amorphous TiO2 with 4.1 OH per nm², reaction HfCl4 → HfCl4* (between the inhibitors) at a full inhibitor layer of trimethoxy(propyl)silane (bound by Si(nPr)(OMe)3 + H* → SiC5H13O2* + CH4O; 2.0 per nm²), 1.46 nm² cell, gas at 10 Pa / transition-state theory on r²SCAN+rVV10 (remark: not checked against measurements; from a constrained structure, not a true saddle; one patch of a glass that a learned potential made; the product can fall back, so it assumes a further step that takes 1 s; the top may be a constrained point on the way into the layer; with estimated vibrations) / log₁₀ of the net reaction rate per surface site (s⁻¹) at 250 °C, side reactions ignored 3.5 / log₁₀ of the net reaction rate per surface site (s⁻¹) at 350 °C, side reactions ignored 2.0
bare (110) face of molybdenum, reaction MoO2Cl2 → MoO2Cl* + Cl* at a full inhibitor layer of hexanethiol (bound by HexSH → C6H13S* + ½ H2; 5.9 per nm²), less one molecule per cell,, surface cell area 1.54 nm², p = 10 Pa / transition-state theory on optB88-vdW//r²SCAN+rVV10 (remark: not checked against measurements; from a constrained structure, not a true saddle; the adsorbed precursor is ionized, so this holds only at about one per cell; the inhibitors move aside, over an unknown barrier; the rate leaves out the wait in a deeper state, so may be far too fast; the reference layer relaxed to a lower form; the top may be a constrained point on the way into the layer; with estimated vibrations) / log₁₀ of the net reaction rate per surface site (s⁻¹) at 250 °C, side reactions ignored 0.5 / log₁₀ of the net reaction rate per surface site (s⁻¹) at 400 °C, side reactions ignored 0.3 / log₁₀ of the net reaction rate per surface site (s⁻¹) at 550 °C, side reactions ignored 0.2
monoclinic HfO2(-111) hydroxylated to 2.3 OH/nm² at terminal sites and 2.3 OH/nm² at bridging sites, reaction O-[C3H9Si]* + HfCl4 → O-HfCl3* + [C3H9Si]Cl at a full inhibitor layer of (dimethylamino)trimethylsilane (bound by SiMe3(NMe2) + H* → SiC3H9* + C2H7N; 3.1 per nm²), less one molecule per cell,, simulation cell cross-section 1.31 nm² / r²SCAN+rVV10 (remark: not checked against measurements; the reference layer relaxed to a lower form) / ΔE‡ relative to the separated reactants -1.08 eV / surface reaction barrier starting from the adsorbed state 1.45 eV / adsorbed-product state energy with respect to the isolated reactants -1.82 eV / net reaction energy with reactants and products at infinite separation -1.31 eV
H/O/TiN(111) with a full O layer on the next-layer N sites and an H:O ratio of 1:3, H sitting on O, reaction Ru(acac)2(CO)2 → Ru(acac)2(CO)* + CO (Ru(acac)2(CO)2 = bis(acetylacetonato)dicarbonylruthenium), simulation cell cross-section 1.62 nm² / RPBE//r²SCAN+rVV10 (remark: not checked against measurements) / adsorbed-product state energy with respect to the isolated reactants 1.92 eV / net reaction energy with reactants and products at infinite separation 1.79 eV / energy cost of desorbing the volatile by-product -0.12 eV
SiOCH model surface of methylated a-SiO2 (2.8 Si-CH3/nm², 1.4 OH/nm²), dicobalt hexacarbonyl tert-butylacetylene adsorbed, simulation cell cross-section 1.45 nm² / r²SCAN+rVV10 (remark: not checked against measurements; one patch of a glass that a learned potential made; the slab may have a lower form) / molecular ΔE_ads (negative for binding) -0.75 eV
bare (110) face of tungsten, HfCl4 adsorbed on a full inhibitor layer of butanal (bound by butanal → C4H7O* + ½ H2; 4.0 per nm²), simulation cell cross-section 1.48 nm² / optB88-vdW//r²SCAN+rVV10 (remark: not checked against measurements) / molecular ΔE_ads (negative for binding) -0.55 eV
bare Ru(0001), reaction Ru(EtCp)2 → C14H17Ru* + H* (by C-H scission; Ru(EtCp)2 = bis(ethylcyclopentadienyl)ruthenium) at a full inhibitor layer of pinacolborane (bound by HBpin → BC6H12O2* + ½ H2; 2.5 per nm²), less one molecule per cell,, 1.57 nm² cell, gas at 10 Pa / transition-state theory on rev-vdW-DF2//r²SCAN+rVV10 (remark: not checked against measurements; a spectator ligand has slipped on or left its metal; an unconfirmed saddle; with estimated vibrations) / log10(k_rev/s⁻¹) at 250 °C 7.7
amorphous Al2O3 with 7.2 OH/nm², WCl5 adsorbed on a full inhibitor layer of bis(dimethylamino)dimethylsilane (bound by SiMe2(NMe2)2 + H* → SiC4H12N* + C2H7N; 1.8 per nm²), simulation cell cross-section 1.11 nm² / transition-state theory on rev-vdW-DF2//r²SCAN+rVV10 (remark: not checked against measurements; it binds more strongly between the inhibitors; one patch of a glass that a learned potential made; rates may be too high at low temperature; the slab has a lower form; with estimated vibrations) / Arrhenius desorption activation energy of the intact molecule at 400 °C 0.76 eV / log10(k_des/s⁻¹) for molecular desorption at 250 °C 11.3 / log10(k_des/s⁻¹) for molecular desorption at 400 °C 13.0
bare (110) face of copper, reaction MoCl5 → MoCl4* + Cl* at a full inhibitor layer of (dimethylamino)trimethylsilane (bound by SiMe3(NMe2) → SiC5H14N* + ½ H2; 1.9 per nm²), simulation cell cross-section 1.08 nm² / r²SCAN+rVV10 (remark: not checked against measurements; the inhibitors move aside, over an unknown barrier) / adsorbed-product state energy with respect to the isolated reactants -4.16 eV
2×1 reconstruction of the Si0.5Ge0.5 (100) surface terminated with one hydrogen per dimerized atom, reaction MoOCl4 → MoCl4* + O*, surface cell area 1.22 nm², p = 10 Pa / transition-state theory on optB88-vdW//r²SCAN+rVV10 (remark: r2SCAN+rVV10 missed its lab check on sticking probabilities; a higher saddle may lie on the way; an electron probably moves on adsorption; one random arrangement of the alloy; other bonds change too; with estimated vibrations) / Arrhenius activation energy of the surface reaction starting from the adsorbed state at 250 °C 1.03 eV / log10 of the rate constant from the adsorbed state in s⁻¹ at 250 °C 3.4 / log10 of the forward rate per site in s⁻¹ at 250 °C, ignoring the reverse reaction 0.0
fully H-covered 4H-SiC(0001) with one adatom on each top Si site, reaction Si-H* + MoCl5 → Si-Cl* + MoHCl4, simulation cell cross-section 0.98 nm² / HSE06-D3(BJ)//r²SCAN+rVV10 with a CCSD(T) cluster correction (remark: r2SCAN+rVV10 missed its lab check on barriers; on the hexagonally stacked one of this polytype's two terraces) / ΔE‡ relative to the separated reactants 0.84 eV
model Ru native oxide: disordered RuO2 overlayer on Ru(0001), 3.8 OH per nm², reaction HfCp(OMe)3 → Hf(C5H5)(OMe)2* + OMe* (HfCp(OMe)3 = (cyclopentadienyl)trimethoxohafnium), simulation cell cross-section 1.57 nm² / RPBE//r²SCAN+rVV10 (remark: r2SCAN+rVV10 missed its lab check on barriers; includes a change of the surface's moments; includes a rearrangement of the surface; its electronic state is in doubt; one patch of a glass that a learned potential made; the saddle may be that of another motion) / surface reaction barrier starting from the adsorbed state 1.61 eV
clean NiAl(110) surface, reaction Ru(tmm)(CO)3 → C7H5O3Ru* + H* (by C-H scission; Ru(tmm)(CO)3 = tricarbonyl(trimethylenemethane)ruthenium), surface cell area 0.92 nm², p = 10 Pa / transition-state theory on r²SCAN+rVV10 (remark: this method missed its lab check on sticking probabilities; a higher saddle may lie on the way; the adsorbed molecule has a nearly broken bond; with estimated vibrations) / Arrhenius activation energy of the surface reaction starting from the adsorbed state at 250 °C 0.72 eV / log₁₀ of the Arrhenius prefactor for the surface reaction starting from the adsorbed state, in s⁻¹, at 250 °C 13.4 / log10 of the rate constant from the adsorbed state in s⁻¹ at 250 °C 6.5
2×1 reconstruction of Si(100) with one NH2 and one H coadsorbed on each dimer and NH2 at the same end of every dimer in a row, reaction N-H* + MoO2Cl2 → N-MoO2Cl* + HCl, surface cell area 1.18 nm², p = 10 Pa / transition-state theory on r²SCAN+rVV10 (remark: this method missed its lab check on sticking probabilities; the adsorbed by-product has given its proton to another atom) / log₁₀ of the net reaction rate per surface site (s⁻¹) at 150 °C, side reactions ignored 3.1 / log₁₀ of the net reaction rate per surface site (s⁻¹) at 250 °C, side reactions ignored 2.9 / log₁₀ of the net reaction rate per surface site (s⁻¹) at 350 °C, side reactions ignored 2.7 / log₁₀ of the net reaction rate per surface site (s⁻¹) at 450 °C, side reactions ignored 2.4
wurtzite CoO(0001) with 5.7 bridging OH per nm² (a model of cobalt's native oxide), reaction C4H9S* + H2O → BuSH + OH* at a full inhibitor layer of butanethiol (bound by BuSH + OH* → C4H9S* + H2O; 5.7 per nm²), 1.40 nm² cell / HSE06-D3(BJ)//r²SCAN+rVV10 (remark: r2SCAN+rVV10 missed its lab check on layers' densities and losses) / ΔE‡ relative to the separated reactants 0.26 eV / adsorbed-product state energy with respect to the isolated reactants 0.10 eV / net reaction energy with reactants and products at infinite separation 1.58 eV / net reaction energy with reactants and products at infinite separation and the surface annealed 0.90 eV / energy cost of desorbing the volatile by-product 1.48 eV
bare W-terminated (0001) WC, MoO2Cl2 adsorbed on a full inhibitor layer of aniline (bound by aniline → C6H6N* + ½ H2; 3.4 per nm²), less one molecule per cell,, simulation cell cross-section 0.88 nm² / rev-vdW-DF2//r²SCAN+rVV10 (remark: not checked against measurements; the layer has a lower form) / molecular ΔE_ads (negative for binding) -4.37 eV